{"formula": "SrAl2SiO6", "sg": "Cmcm", "xc": "r2SCAN meta-GGA", "V/N [Å³ per atom]": 11.7}